DFT results

Calculations on AgNdSn (space group P6₃mc) with r2SCAN yield a formation energy of -0.70 eV atom⁻¹.